Calculated properties

When a Si dangling-bond defect (nearest neighbors: two O, one Si) near the Si0.75Ge0.25(110)/SiO2 interface with the Si0.75Ge0.25 epitaxially strained to Si (1.4 Å into the amorphous SiO2 from interface 1, total charge 0, reaction: Si• + NH3 → Si-NH2 + H) is calculated with HSE06 + transition-state theory with a kT/h prefactor (remark: one path at one site in one model; the bonds that change differ from those named; the released atom ends up bonded, not free; only one step of a longer route, starting from an intermediate; not checked against measurements), the log10 of the reverse-reaction rate per second with zero-point vibrational energy correction, 125 °C is 6.4 and the log10 of the reverse-reaction rate per second with zero-point vibrational energy correction, 400 °C is 9.3.

We ran HISS + transition-state theory with a kT/h prefactor on a Si₂Ge≡Ge• centre near the SiO2/relaxed Si0.5Ge0.5(001) interface (0.5 Å into the Si0.5Ge0.5 from interface 2, total charge +1, reaction: Ge-H + H in a bond of the channel → bare Ge + H2) (remark: one path at one site in one model; the same calculation in HSE06 missed its lab check) and found that its log10 of the reverse-reaction rate per second with zero-point vibrational energy correction, 125 °C is 2.3 and its log10 of the reverse-reaction rate per second with zero-point vibrational energy correction, 400 °C is 6.9.

We ran HSE06 + transition-state theory with a kT/h prefactor on an O vacancy near the SiO2 interface on the polar faces of 4H-SiC (model 4) (5.1 Å into the amorphous SiO2 from interface 1, the Si face, (0001), of 4H-SiC against SiO2, total charge 0, reaction: Si-Si + a free H atom → Si• + H-Si, or a bridge of H) (remark: one path at one site in one model; not checked against measurements) and found that its log10 of the reverse-reaction rate per second with zero-point vibrational energy correction, 125 °C is -14.7 and its log10 of the reverse-reaction rate per second with zero-point vibrational energy correction, 400 °C is -3.2.

We ran RPBE + transition-state theory with a kT/h prefactor on O vacancy near the amorphous ZrO2/amorphous Al2O3 interface (0.6 Å into the amorphous ZrO2 from interface 1, total charge 0, reaction: the O vacancy + H2 → 2 H on its cations) (remark: one path at one site in one model; the H2 is bound to the site; an end point may not be fully relaxed; more than one step, with one saddle converged; not checked against measurements) and found that its log10 of the reverse-reaction rate per second with zero-point vibrational energy correction, 125 °C is 0.7 and its log10 of the reverse-reaction rate per second with zero-point vibrational energy correction, 400 °C is 5.9.

We ran HISS + transition-state theory with a kT/h prefactor on an unbroken Al-O bond near the interface between amorphous Al2O3 and SnO(001) (0.4 Å into the amorphous Al2O3 from interface 1, total charge 0, reaction: Al-O + H2 → Al-H + H-O) (remark: one path at one site in one model; an end point may not be fully relaxed; may include a change elsewhere in the stack; the products have a lower arrangement; not checked against measurements) and found that its log10 of the reverse-reaction rate per second with zero-point vibrational energy correction, 125 °C is 9.4 and its log10 of the reverse-reaction rate per second with zero-point vibrational energy correction, 400 °C is 11.1.

When an N vacancy near the interface of SiO2 on the polar faces of GaN (5.9 Å into the GaN from interface 2, the N face, (000-1), of GaN against SiO2, total charge +1, reaction: the N vacancy + H2 → 2 H on its cations) is calculated with HSE06 + transition-state theory with a kT/h prefactor (remark: one path at one site in one model; the H2 is bound to the site; not checked against measurements), the log10 of the reverse-reaction rate per second with zero-point vibrational energy correction, 125 °C is -10.6 and the log10 of the reverse-reaction rate per second with zero-point vibrational energy correction, 400 °C is -0.7.

When an Si2=N• dangling bond near the Si3N4/Si(001) interface (1.6 Å into the amorphous Si3N4 from interface 1, total charge 0, reaction: N-H → bare N + H in a nearby bond) is calculated with r²SCAN + transition-state theory with a kT/h prefactor (remark: one path at one site in one model; the bonds that change differ from those named; the products have a lower arrangement; not checked against measurements), the log10 of the reverse-reaction rate per second with zero-point vibrational energy correction, 125 °C is 5.7 and the log10 of the reverse-reaction rate per second with zero-point vibrational energy correction, 400 °C is 8.9.

We ran r²SCAN + transition-state theory with a kT/h prefactor on a regular Si-O bond near the Si4O5N2/Si(001) interface (1.4 Å into the amorphous Si4O5N2 from interface 1, total charge 0, reaction: among the atoms of Si-O + H2, a step that breaks H-H and forms Si-H and O-H) (remark: one path at one site in one model; a more direct path may be much lower; the products have a lower arrangement; not checked against measurements) and found that its log10 of the reverse-reaction rate per second with zero-point vibrational energy correction, 125 °C is 0.1 and its log10 of the reverse-reaction rate per second with zero-point vibrational energy correction, 400 °C is 5.5.